DFT results

[AM05] Zr4CuAl (space group P4/mmm): electronic density of states near the Fermi level (within about 0.2 eV) = 0.843 states/eV per atom
[r2SCAN] Zr6CuTe2 (space group P-62m): electronic density of states near the Fermi level (within about 0.2 eV) = 0.500 states/eV per atom